DFT results

r²SCAN+rVV10 predicts that a bilayer of GaSe-type GaInSe2 (Se-Ga-In-Se from the bottom) on ZrSe2 sliding from AbC AbbA to AbC BccB stacking (stacking notation starts at the bottom, capitals mark anions, common in-plane lattice imposed on the layers) (remark: not checked against measurements) has a lattice constant of 3.832 Å, a biaxial strain of the ZrSe2 layer of 1.07 %, a biaxial strain of the GaSe-type GaInSe2 (Se-Ga-In-Se from the bottom) layer of -1.04 %, a magnitude of the electrostatic potential step across a lone GaSe-type GaInSe2 layer on this lattice of 0.293 V, a change in the electrostatic potential step (vacuum above minus below) of -29.5 mV and a switchable 2D polarization (half the magnitude of the change in the vertical dipole per area) of 0.131 pC/m.
optB86b-vdW predicts that a bilayer of GaSe-type Ga2SSe (Se-Ga-Ga-S from the bottom) on HfS2 sliding from AbC AbbA to AbC BccB stacking (stacking notation starts at the bottom, capitals mark anions, common in-plane lattice imposed on the layers) (remark: not checked against measurements) has a lattice constant of 3.648 Å, a change in the electrostatic potential step (vacuum above minus below) of -21.0 mV and a switchable 2D polarization (half the magnitude of the change in the vertical dipole per area) of 0.093 pC/m.
rev-vdW-DF2 gives 6-layer WS2 in the AbA/BcB/AbA/BcB/CaC/AbA stacking order (registry given bottom first, anions in caps) (remark: not checked against measurements) a lattice constant (fixed at the lone layer's) of 3.170 Å, an electrostatic potential step (vacuum above minus below) of -183.1 mV and an out-of-plane 2D polarization (positive upward) of -1.621 pC/m.
LDA predicts that an antiparallel bilayer of CdI2-type ZnBr2 on HfSe2 sliding from AbC AcB to AbC BaC stacking (stacking notation starts at the bottom, capitals mark anions, common in-plane lattice imposed on the layers) (remark: not checked against measurements) has a lattice constant of 3.666 Å, a change in the electrostatic potential step (vacuum above minus below) of -105.2 mV, a switchable 2D polarization (half the magnitude of the change in the vertical dipole per area) of 0.466 pC/m, a sliding barrier (out of AbC AcB stacking) of 19.18 meV per unit cell, a sliding barrier per area (out of AbC AcB stacking) of 1.648 meV/Å² and a sliding barrier (out of AbC BaC stacking) of 5.95 meV per unit cell.